Calculated properties

HSE06@PBE run on MoSeTe, 2D sheet, +1.5% uniaxial strain in its plane, at right angles to a shortest lattice vector (remark: doubtful) finished: electron affinity = 3.92 eV
DFT-PBEsol run on orthorhombic ordered In0.5Ga0.5Sb (space group Ima2, #46) finished: formation energy = -0.09 eV/atom